Computed values

1. surface reaction Mo((CH<sub>3</sub>)<sub>3</sub>CN)2(N(CH<sub>3</sub>)<sub>2</sub>)2* -> Mo((CH<sub>3</sub>)<sub>3</sub>CN)2(CH<sub>3</sub>NCH<sub>2</sub>)(N(CH<sub>3</sub>)<sub>2</sub>)* + H* on CO/Mo(110) at 4.6 CO per nm², supercell area of 1.75 nm²: r2SCAN+rVV10//rev-vdW-DF2 (remark: the same calculation in rev-vdW-DF2 missed its lab check on clean surfaces' barriers; any barrier to entering the layer is left out) apparent activation barrier, referenced to the gas-phase reactant -4.60 eV
2. the reaction (CH3)2NNH2* → CH3N(CH2)NH2* + H* on Ru(0001) precovered with 1.3 cod per nm², 1.59 nm² cell, cod: 1,5-cyclooctadiene: r2SCAN+rVV10//rev-vdW-DF2 (remark: the same calculation in rev-vdW-DF2 missed its lab check on clean surfaces' barriers; any barrier to entering the layer is left out) apparent activation barrier, referenced to the gas-phase reactant -1.00 eV
3. elementary step RuCl2(CO)3* → RuCl(CO)3* + Cl* on the Al-terminated (100) surface of RuAl at a preadsorbed Al coverage of 14.9 nm⁻², 1.07 nm² surface supercell: rev-vdW-DF2 (remark: this method missed its lab check on clean surfaces' barriers; the layer is metastable; a lower path, on which other bonds change too, may exist) apparent activation barrier, referenced to the gas-phase reactant -3.70 eV
4. the reaction Ir(cod)(Cp)* → Ir(cod)* + (Cp)* on Ir(211) precovered with 5.5 H per nm², 1.82 nm² cell, cod: 1,5-cyclooctadiene: RPBE//rev-vdW-DF2 (remark: a lower path may have been missed) apparent activation barrier, referenced to the gas-phase reactant 0.32 eV
5. reaction MoH2Cp2* → MoHCp2* + H* on Si-terminated tetragonal MoSi2(112) precovered with 3.6 N(CH3)2 per nm², supercell area of 1.65 nm²: r2SCAN+rVV10//rev-vdW-DF2 (remark: the same calculation in rev-vdW-DF2 missed its lab check on clean surfaces' barriers; any barrier to entering the layer is left out) apparent activation barrier, referenced to the gas-phase reactant 0.04 eV
6. reaction SiH3N(CH3)2* → SiH2N(CH3)2* + H* on Si-terminated C54-TiSi2(111) precovered with 3.9 (Cp) per nm², supercell area of 1.82 nm²: r2SCAN+rVV10//rev-vdW-DF2 (remark: the same calculation in rev-vdW-DF2 missed its lab check on clean surfaces' barriers; the layer has a lower arrangement that the search missed; getting through the layer probably has a higher barrier) apparent activation barrier, referenced to the gas-phase reactant 0.08 eV
7. reaction Rh(hfac)(CO)2* → Rh(CO)2* + hfac* on Rh(211) precovered with 10.1 H per nm², 1.78 nm² cell, hfac: hexafluoroacetylacetonate: RPBE//rev-vdW-DF2 (remark: the barrier may be far too high, as the path may not begin at the reactant's lowest pose; DFT didn't follow the whole path) apparent activation barrier, referenced to the gas-phase reactant 0.86 eV
8. dissociation step Si<sub>2</sub>H<sub>6</sub>(ad) → 2 SiH<sub>3</sub>(ad) on the HfSi(210) slab terminated by Si atoms (lattice constants b < c < a): RPBE//rev-vdW-DF2 apparent activation barrier, referenced to the gas-phase reactant -0.41 eV
9. reaction Ti(N(CH3)2)2Cl2* → Ti(N(CH3)2)2Cl* + Cl* on Al-terminated Al3Ti(110) precovered with 2.9 N(CH3)2 per nm², supercell area of 1.4 nm²: RPBE//rev-vdW-DF2 (remark: the barrier may be too high, as the path starts above the reactants' lowest state; the program warned about an electronic state; the layer rearranges into a higher form than its reference, and a lower one may exist) apparent activation barrier, referenced to the gas-phase reactant 2.97 eV, change in transition-state energy from the clean surface, with both energies relative to the gas 2.74 eV
10. the reaction SiHCl3* → SiCl3* + H* on Si-terminated NbSi2(10-12) precovered with 6.5 Br per nm², 1.53 nm² cell: r2SCAN+rVV10//rev-vdW-DF2 (remark: the same calculation in rev-vdW-DF2 missed its lab check on clean surfaces' barriers; the barrier may be too high, as the path starts above the reactants' lowest state; the surface itself rearranges; the layer rearranges into a higher form than its reference, and a lower one may exist) apparent activation barrier, referenced to the gas-phase reactant 1.08 eV
11. surface reaction RhCl3(ads) → RhCl2(ads) + Cl(ads) on Al/Rh-terminated RhAl(110) initially covered with CH3 at 7.9 per nm², 1.01 nm² surface supercell: r2SCAN+rVV10//rev-vdW-DF2 (remark: the same calculation in rev-vdW-DF2 missed its lab check on clean surfaces' barriers; any barrier to entering the layer is left out) apparent activation barrier, referenced to the gas-phase reactant -1.96 eV
12. reaction Co(tmeda)Cl2* → Co(CH3N(CH2)CH2CH2N(CH3)CH3)Cl2* + H* on Si-terminated CoSi2(111) precovered with 16.1 Si per nm², 1.49 nm² cell, tmeda: tetramethylethylenediamine: RPBE//rev-vdW-DF2 (remark: only an estimate, as no saddle converged; a reactant or product has no intact minimum) apparent activation barrier, referenced to the gas-phase reactant 1.78 eV
13. reaction Co(tmeda)Cl2* → Co(CH3N(CH2)CH2CH2N(CH3)CH3)Cl2* + H* on Co/Si-terminated CoSi(100) precovered with 14.1 Si per nm², 1.56 nm² cell, tmeda: tetramethylethylenediamine: optB88-vdW//rev-vdW-DF2 (remark: the same calculation in rev-vdW-DF2 missed its lab check on clean surfaces' barriers; the surface itself rearranges) apparent activation barrier, referenced to the gas-phase reactant -0.68 eV
14. dissociation of adsorbed SiH<sub>2</sub>Cl<sub>2</sub> into adsorbed SiH<sub>2</sub>Cl and adsorbed Cl on the Si-terminated (011) surface of PtSi (b < a < c setting) precovered with 5.1 F per nm², supercell area of 1.58 nm²: RPBE//rev-vdW-DF2 apparent activation barrier, referenced to the gas-phase reactant 2.74 eV
15. dissociation of adsorbed Si<sub>2</sub>Cl<sub>6</sub> into adsorbed SiCl<sub>2</sub>SiCl<sub>3</sub> and adsorbed Cl on the Si-terminated (011) surface of IrSi (b < a < c setting) precovered with 19.1 Ir per nm², supercell area of 1.57 nm²: RPBE//rev-vdW-DF2 (remark: the surface itself rearranges; the saddle is mainly another motion than the bond's breaking) apparent activation barrier, referenced to the gas-phase reactant 0.98 eV
16. fragmentation of adsorbed SiI<sub>3</sub>CH<sub>3</sub> into CH<sub>3</sub> and SiI<sub>3</sub> adspecies on Si-terminated Mo<sub>5</sub>Si<sub>3</sub>(110): RPBE//rev-vdW-DF2 (remark: only an estimate, as no saddle converged) apparent activation barrier, referenced to the gas-phase reactant 1.20 eV
17. elementary step RuCl2(CO)3* → RuCl2(CO)2* + CO* on Ru/Si-terminated RuSi(110) in the CsCl structure, precovered with 14.4 Si nm⁻², 0.97 nm² surface supercell: rev-vdW-DF2 (remark: this method missed its lab check on clean surfaces' barriers; the barrier may be too high, as the path starts above the reactants' lowest state; only an estimate, as no saddle converged) apparent activation barrier, referenced to the gas-phase reactant -1.39 eV, change in transition-state energy from the clean surface, with both energies relative to the gas 1.26 eV
18. the reaction AlH(CH3)2* → Al(CH3)2* + H* on Al/Sc-terminated Al3Sc(111) precovered with 10.3 Sc per nm², 1.16 nm² cell: optB88-vdW//rev-vdW-DF2 (remark: the same calculation in rev-vdW-DF2 missed its lab check on clean surfaces' barriers) apparent activation barrier, referenced to the gas-phase reactant -2.53 eV
19. the reaction AlH(CH3)2* → Al(CH3)2* + H* on Al/Ni-terminated NiAl(110) precovered with 7.5 Cl per nm², 0.94 nm² cell: rev-vdW-DF2 (remark: this method missed its lab check on clean surfaces' barriers; the saddle has no imaginary mode on a rigid slab; the saddle is mainly another motion than the bond's breaking) apparent activation barrier, referenced to the gas-phase reactant -1.53 eV, change in transition-state energy from the clean surface, with both energies relative to the gas 0.19 eV